When Al centre with 2 CH<sub>3</sub>CH(CH<sub>2</sub>)CH<sub>3</sub> groups adsorbed at the Al/Ru-terminated (110) face of RuAl is calculated with rev-vdW-DF2, the minimum adsorbate–surface Al–Ru distance is 2.43 Å, the nearest-neighbour distance from adsorbate Al to surface Al is 2.73 Å, the minimum adsorbate–surface C–Ru distance is 2.31 Å, the longest aluminum-carbon bond length in the adsorbate is 2.35 Å, the max. C-C bond length (adsorbate) is 1.54 Å and the d(C–H) in the adsorbate is 1.14 Å.